Simulation summary

[r²SCAN] SnAlPd₄Ba₂ [P3̄m1]: mean Bader effective charge QB of Ba = 1.28 e, mean Bader effective charge QB of Pd = -0.98 e, mean Bader effective charge QB of Al = 1.19 e, mean Bader effective charge QB of Sn = 0.18 e
[r²SCAN] RbWO2F3 [Imma]: mean atomic volume = 17.1 A^3/atom
[r2SCAN+rVV10] Bi₂Pd₄Ba₃ [C2/m]: ħω_p = 2.78 eV, r.m.s. Fermi speed = 6.21 ×10⁵ m/s, electrical resistivity times electron MFP = 40.2 ×10⁻¹⁶ Ω m², lowest plasma frequency ωp = 0.47 eV, maximum plasma frequency = 4.12 eV, product of resistivity and electron mean free path along the most favourable axis = 19.2 ×10⁻¹⁶ Ω m²
[r²SCAN] In₅IrZr [P4/mmm]: density of states at the Fermi energy including spin-orbit interaction = 0.43 per eV per atom
[r2SCAN+rVV10 shifted to the HSE06 gap] KHCO3 [P21/c]: long-wavelength limit of the optical refractive index n∞ = 1.52, optical dielectric constant = 2.32, 589 nm refractive index = 1.53, double refraction at long wavelengths = 0.206, refractive-index anisotropy at 589 nm = 0.214, reciprocal dispersive power = 75; vs experiment: refractive index 1.482 (monoclinic, at 589 nm)
[r²SCAN] Co₂Zr₅ [C2/c]: electric field gradient (EFG) Vzz at cobalt nuclei = 6.03 ×10²¹ V/m², ηQ(Co) = 0.75, magnitude of CQ(Co) = 61.2 MHz, maximum cobalt nuclear quadrupole resonance (NQR) frequency = 12.3 MHz
[r2SCAN+U shifted to the HSE06 gap] NiPbNa₂F₈ [Cmmm]: refractive index at 589 nm for light polarized along a = 1.53, refractive index along the b axis at 589 nm = 1.49, refractive index nc at 589 nm = 1.59
[r²SCAN] Sr3Pd2As4 [C2/m]: C46 = -3.7 GPa
[r²SCAN] CeLi₂NaSb₂ [P3̄m1]: per-atom electron population of the occupied Ce(5d) states = 1.9, per-atom electron population of the occupied Ce(4f) states = 1.2, barycentre of the filled part of the Ce 4f band referenced to the valence band edge Ev = -0.12 eV, per-atom electron population of the occupied Sb(5s) states = 1.6, barycentre of the filled part of the Sb 5s band referenced to the valence band edge Ev = -8.62 eV, per-atom electron population of the occupied Sb(5p) states = 4.3
[r²SCAN] PrBi2O4Br [P4/mmm]: C11 = 162 GPa, C12 = 79.4 GPa, C13 = 30.8 GPa, C33 = 79.1 GPa, C44 = 20.9 GPa, C66 = 75.1 GPa
[r²SCAN] NiCoTi₄As₂ [Pm]: fractional change in magnetic moment per fractional change in volume = 12.0, B = 151 GPa
[r²SCAN] WTmC₂ [Pnma]: per-atom electron population of the occupied Tm(5d) states = 2.1, per-atom electron population of the occupied W(5d) states = 4.6, per-atom electron population of the occupied C(2p) states = 3.2, mean energy of the filled carbon 2p states measured from the Fermi level = -3.74 eV
[r²SCAN] AlGaBa [Cm]: interband part of Im ε(ω) at a photon energy of 3 eV = 16, interband part of Im ε(ω) at a photon energy of 5 eV = 5.0
[r2SCAN+U] CrFeMgO₄ [Imma]: linear pressure coefficient of Eg = -10.8 meV/GPa, theoretical volume deformation potential of the band gap aV = 1.95 eV, theoretical aV (lowest direct gap) = 1.95 eV, fractional change in magnetic moment per fractional change in volume = 0.15, B = 180 GPa
[r2SCAN+rVV10] WNBr₃ [P1̄]: mean W Bader volume = 12.2 Å^3, mean N Bader volume = 15.1 Å^3, mean Br Bader volume = 35.8 Å^3
[r²SCAN] LaHfAuAs3 [P21/m]: reflectivity for light of wavelength 450 nm = 46 %, reflectivity for light of wavelength 550 nm = 46 %, reflectivity for light of wavelength 633 nm = 41 %, reflectivity for light of wavelength 650 nm = 40 %